DFT results

compound  space group  theory  cell volume per atom [A^3/atom]
GaZnON  Pmc21  r²SCAN+rVV10  11.6
AgCaSi  Imm2  r2SCAN  20.5
NaLuO2  C2/m  r2SCAN  12.8
Ga2Pd5Zr  I4/mmm  r2SCAN  15.2
NaGeI3  R3c  r²SCAN+rVV10  36.3
RbKSi2H6  R-3m  r2SCAN  19.5
TbSeS  P21/c  r2SCAN  21.7
SnInIr  P4/nmm  r2SCAN  21.4